Calculated properties

reaction Y(SH)$_{2}$(g) → Y(SH)(g) + SH(g); PBE0-D3(BJ)//ωB97X-D3(BJ) (remark: not checked against measurements); ΔE$_{diss}$(0 K): 3.78 eV
the gas-phase dissociation BFI → BI + F; CCSD(T)//ωB97X-D3(BJ) (remark: not checked against measurements); ΔE$_{diss}$(0 K): 5.50 eV
gas-phase AsO$_{2}$H fragmenting into AsO$_{2}$ and atomic hydrogen; ωB97M-V//ωB97X-D3(BJ) (remark: not checked against measurements); ΔE$_{diss}$(0 K): 2.42 eV
gas-phase TaHF fragmenting into TaH and atomic fluorine; CCSD(T)//ωB97X-D3(BJ) (remark: not checked against measurements; includes a large, rough spin-orbit shift; a ground state's spin is unsure); ΔE$_{diss}$(0 K): 6.29 eV
gas-phase dissociation GaH3(py) → GaH2(py) + H, py: pyridine; CCSD(T)//ωB97X-D3(BJ) (remark: not checked against measurements); ΔE$_{diss}$(0 K): 3.46 eV
reaction AsH$_{2}$(NH$_{2}$)(g) → AsH$_{2}$(g) + NH$_{2}$(g); PBE0-D3(BJ)//ωB97X-D3(BJ) (remark: not checked against measurements); ΔE$_{diss}$(0 K): 2.64 eV
the gas-phase dissociation SnCl2(NEtMe) → SnCl2 + NEtMe; r²SCAN-D4//ωB97X-D3(BJ) (remark: not checked against measurements); ΔE$_{diss}$(0 K): 1.08 eV
the gas-phase dissociation V(NEtMe)4 → V(NEtMe)3 + NEtMe; B2GP-PLYP-D3(BJ)//ωB97X-D3(BJ) (remark: not checked against measurements); ΔE$_{diss}$(0 K): 3.27 eV
the gas-phase dissociation Pt(cod) → Pt + cod, cod: 1,5-cyclooctadiene; B2GP-PLYP-D3(BJ)//ωB97X-D3(BJ) (remark: not checked against measurements; a ground state's spin is unsure); ΔE$_{diss}$(0 K): 2.74 eV
gas-phase dissociation BH2(SMe) → BH2 + SMe; PBE0-D3(BJ)//ωB97X-D3(BJ) (remark: not checked against measurements); ΔE$_{diss}$(0 K): 4.72 eV
gas-phase monomerization of [ZnBr$_{2}$]2; ωB97M-V//ωB97X-D3(BJ) (remark: not checked against measurements); ΔE$_{diss}$(0 K): 0.86 eV
reaction NSi$_{2}$H$_{6}$(g) → SiH$_{3}$N(g) + SiH$_{3}$(g), parent molecule: disilylaminyl radical; B2GP-PLYP-D3(BJ)//ωB97X-D3(BJ) (remark: not checked against measurements); ΔE$_{diss}$(0 K): 4.03 eV